First-principles data

Crystal	Space group	System	Theory	Remark	Result
Ca5Zn4Ga	P4/mmm	(101) surface, 10.6 Å film	SG4	doubtful: it includes the strain energy of another functional's geometry	surface energy per unit area 0.93 J m-2
Hf3NbCN2	Imm2, #44	-	MACE-MPA-0 (machine-learned potential)	-	bulk modulus 237 GPa
Ti4C2AsP	P-6m2, #187	neutral interstitial Ti, 32-atom cell	HSE06 hybrid DFT	-	density of electronic states g(E) within roughly 0.4 eV on either side of the Fermi level 0.302 states/eV per atom
intermetallic Mo6PtAg	Pm-3, #200	neutral missing Pt atom, 32-atom cell	HSE06 hybrid DFT	-	density of electronic states g(E) within roughly 0.4 eV on either side of the Fermi level 0.660 states/eV per atom
Cu8As (copper arsenide)	I4/mmm, #139	(100) facet, 7.7 Å film	DFT (PBEsol)	-	surface energy per unit area 1.62 J m-2
Ti3MoSi4 (titanium molybdenum silicide)	Cmc2_1, #36	neutral B interstitial, 32-atom cell, from the pure elements	vdW-DF-C09	doubtful: it includes the strain energy of another functional's geometry	defect formation energy 0.99 eV
Rb4MnBr6	R-3c	-	HSE06 hybrid DFT	-	computed widest DOS gap near the Fermi level EF 4.419 eV; computed energy of the lowest unoccupied state relative to the highest occupied state 4.419 eV; maximum site-projected spin moment 4.693 μB
TiIrGe (titanium iridium germanide)	Pnma, #62	(010) facet, 7.9 Å film	MS-B86bl	-	VBM depth below vacuum 4.36 eV
intermetallic AgSn2Bi	P2_1/m, #11	(010) facet, 13.0 Å film	WC	-	workfunction 4.17 eV
Pt6Ni5P (platinum nickel phosphide)	Immm, #71	(001) facet, 5.7 Å film	HSE06 hybrid DFT	-	magnetic moment 0.54 Bohr magnetons per atom
CdAlCl4 (cadmium aluminum chloride)	P-1, #2	freestanding sheet, 1 layer	HSE06+D3	-	cleavage energy Ecl 0.11 J m-2
Ca4Sn2N (calcium tin nitride)	I4_1/amd, #141	(001) facet, 14.3 Å film	DFT (PBEsol)	-	surface energy per unit area 0.62 J m-2